At the vdW-DF2 level, the (001) surface of Ca2F8Rh (C2/m, #12) (slab thickness = 4.2 Å) (remark: doubtful: the gap is so narrow that the bands may be crossed or inverted) shows a calculated E_gap of 0.13 eV.